First-principles data

Within GGA-PBEsol, cubic KBi3 (Pm-3m) is found to have a logarithmic average phonon frequency ω_log with spin-orbit coupling of 4.4 meV, a clean-limit London penetration depth with spin-orbit coupling of 71 nm, a clean-limit coherence length with SOC of 20 nm, a superconducting gap anisotropy on the Fermi surface including spin-orbit coupling of 15 % and a λep⟨(ħω)²⟩ including spin–orbit effects of 62 meV².